First-principles data

LDA run on ScGe2SbTe5 (P3m1), neutral Te vacancy (next to 3 Sb), 36-atom cell, from the pure elements (remark: doubtful: it includes the strain energy of another functional's geometry) finished: E_form = 1.88 eV
PBE+D3(BJ) run on ordered Hf0.5Zr0.125Ti0.375S2 (No. 164), Li_i×, 24-atom simulation cell (remark: doubtful) finished: total spin magnetic moment of the cell = 0.159 μB, max. atomic spin moment m_s = 0.030 μB
PBEsol run on ZrWSi4 (No. 22) finished: density of states N(E) averaged over approximately E_F ± 0.4 eV = 0.317 states/eV per atom
r2SCAN run on β-antimony tetroxide, (001) surface plane, 9.1 Å thick layer finished: average nearest-neighbor distance = 2.000 angstrom, slab thickness d between the centres of the outermost atoms = 8.202 angstrom, shortest interatomic distance = 1.949 angstrom
MACE-MPA-0 (machine-learned potential) run on Ga2AlN3 (Imm2), (010) surface, 9.5 Å film finished: E_surf = 1.59 J m⁻²
PBE run on WZ gallium arsenide, (10-10) surface plane, 7.0 Å thick layer finished: electron affinity χ = 3.90 eV [expt.: GaAs (cubic, F-43m): electron affinity = 4.07 eV]
LDA run on zirconium nitride bromide (ZrNBr) (No. 166), sheet, 3 ML finished: hole eff. mass (directional harmonic avg.) = 3.657 m_e
PBE run on Li5TiP3 (No. 2) finished: calculated largest gap near E_F = 0.680 eV, calculated highest occupied to lowest unoccupied eigenvalue gap = 0.680 eV
PBE run on BaCo2As2 (No. 139) finished: magnetic moment per atom = 0.08 μ_B/atom
PET-OMat-S (machine-learned potential) run on ordered Sn0.375Si0.125Ge0.5 (No. 215), Al_Si, sublattice concentration 1/4 finished: substitution energy = -0.30 eV
PBE run on YF3 (Pm-3m), Mn substituting for Y, 1 in 8 finished: total spin magnetic moment of the cell = 4 μB, max. atomic spin moment m_s = 3.917 μB
r2SCAN run on PdTeSe (No. 156), (11-20) surface plane, 5.9 Å thick layer finished: average nearest-neighbor distance = 2.533 angstrom, slab thickness d between the centres of the outermost atoms = 3.671 angstrom, shortest interatomic distance = 2.446 angstrom
MACE-MPA-0 (machine-learned potential) run on NbWCr2N2 (No. 99) finished: Voigt–Reuss–Hill shear modulus = 96.58 GPa, Hill-averaged Young's modulus = 256.2 GPa, elastic constant C11 = 439.8 GPa, elastic constant C12 = 239.4 GPa, elastic constant C13 = 154.1 GPa, elastic constant C33 = 309.1 GPa
PET-OMat-S (machine-learned potential) run on TiMo2WFe8 (No. 156) finished: atomic volume = 12.3 Å³ per atom
optB86b-vdW run on WMoO2S2 (P-6m2), neutral W vacancy, 24-atom cell finished: density of states N(E) averaged over approximately E_F ± 0.4 eV = 0.342 states/eV per atom
PBEsol run on TaNb2N3 (No. 187), (11-20) surface plane, 5.9 Å thick layer finished: average nearest-neighbor distance = 2.098 angstrom, slab thickness d between the centres of the outermost atoms = 4.204 angstrom, shortest interatomic distance = 2.031 angstrom
PBEsol run on HfNbN2 (No. 156), Va_N×, 36-atom simulation cell finished: density of states N(E) averaged over approximately E_F ± 0.4 eV = 0.371 states/eV per atom
r2SCAN run on ThCoSi3 (No. 107), Al_Si (5-fold site), sublattice concentration 1/15 finished: unit-cell parameter a = 4.172 angstrom, lattice constant c = 9.459 angstrom, average distance from the impurity site to its closest neighbour = 2.376 angstrom, relative change in mean atomic volume = 0.828 %
optB86b-vdW run on LiZnPSe4 (No. 82) (remark: doubtful: it includes the strain energy of another functional's geometry) finished: enthalpy of formation = -0.48 eV per atom
LDA run on ordered Sn0.5Ge0.5Se0.5Te0.5 (No. 6), sheet, thickness 1 layer (remark: doubtful) finished: valence band maximum below the vacuum level = 4.11 eV
PBEsol run on 211 MAX phase Zr2AlC, (11-20) surface plane, 6.6 Å thick layer finished: work function φ = 3.03 eV
PBE run on ordered Cd0.5Zn0.5Se (No. 156), (11-20) surface plane, 6.3 Å thick layer finished: E_surf = 0.24 J m⁻²
PW91 run on Ti4AuZn (No. 12) finished: density of states N(E) averaged over approximately E_F ± 0.4 eV = 0.815 states/eV per atom
PBEsol run on CuAu-I ordered InGaAs2 (P-4m2), neutral As vacancy, 32-atom cell, from the pure elements (remark: doubtful) finished: E_form = 2.61 eV